Simulation summary

DFT-HSE06 gives the (010) face of Ge2Si5C (Cm, no. 8) (9.2 Å film) (remark: doubtful: it includes the strain energy of another functional's geometry) a γ_surf of 0.97 J m⁻². DFT-r2SCAN predicts that the (101) face of Mg2Sc2Ir4B (I4/mmm, no. 139) (4.7 Å film) has a γ_surf of 1.71 J m⁻². DFT-HSE06 gives the (110) face of TiTe4 (P4/mcc, no. 124) (9.1 Å film) (remark: doubtful: it includes the strain energy of another functional's geometry) a γ_surf of 0.02 J m⁻². DFT-r2SCAN predicts that the (100) face of FeCoNi3 (I4mm, no. 107) (3.7 Å film) has a γ_surf of 2.49 J m⁻². DFT-HSE06 gives the (110) face of MgZrPdZn (F-43m, no. 216) (9.2 Å film) (remark: doubtful: it includes the strain energy of another functional's geometry) a γ_surf of 1.49 J m⁻². HISS predicts that the (100) face of SrCuSF (P4/nmm, no. 129) (9.7 Å film) (remark: doubtful: it includes the strain energy of another functional's geometry) has a γ_surf of 0.70 J m⁻². TM gives the (010) face of K2AgAuS2 (C2/m, no. 12) (9.5 Å film) (remark: doubtful: it includes the strain energy of another functional's geometry) a γ_surf of 0.27 J m⁻². SevenNet-0 (machine-learned potential) predicts that the (010) face of LaSeO3F (P21/m, no. 11) (11.1 Å film) (remark: doubtful: the cells may differ in a second way, such as a distortion that only some of them made, so their differences needn't come from the stated change) has a γ_surf of 0.35 J m⁻². DFT-PBEsol gives the (001) face of In2ZrCl6 (C2/m, no. 12) (11.5 Å film) a γ_surf of 0.02 J m⁻². DFT-r2SCAN gives the (100) face of AgCuHgSiS4 (I-4, no. 82) (13.8 Å film) a γ_surf of 0.65 J m⁻². DFT-PBEsol predicts that the (100) face of Pd2Au6Al (C2/m, no. 12) (21.1 Å film) has a γ_surf of 1.17 J m⁻². DFT-PBEsol predicts that the (110) face of HfAu5Zn4 (P4/mmm, no. 123) (6.6 Å film) has a γ_surf of 1.15 J m⁻². HISS gives the (100) face of Au2Ag (Pnma, no. 62) (5.8 Å film) (remark: doubtful: it includes the strain energy of another functional's geometry) a γ_surf of 1.06 J m⁻². r2SCAN+SOC predicts that the (100) face of Gd2CoAl4Ge2 (I4/mmm, no. 139) (4.1 Å film) (remark: doubtful: it includes the strain energy of another functional's geometry) has a γ_surf of 1.45 J m⁻². PET-OMAD-S (machine-learned potential) predicts that the (10-10) surface of BaRh2In (R-3m) (4.0 Å film) has a γ_surf of 1.05 J m⁻². DFT-PBEsol gives the (100) surface of TiRhSi (Pnma) (12.4 Å film) a γ_surf of 2.64 J m⁻².